DFT results

HSE06 ΔSCF on r2SCAN+rVV10 geometries gives a surface Hf atom (bonded to 6 O, and to Cl of the adsorbate; 1.0 Å below the adsorbate-free surface's top heavy atom; one of 2 alike) beside intact adsorbed MoO2Cl2 on clean m-HfO₂(1̄11) (coverage 0.76 per nm²) (remark: its lab check passed, but had no case like this; less sure for a transition metal in a compound) a core-level Hf 4f7/2 binding-energy shift (relative to the substrate's own line) of 0.15 eV.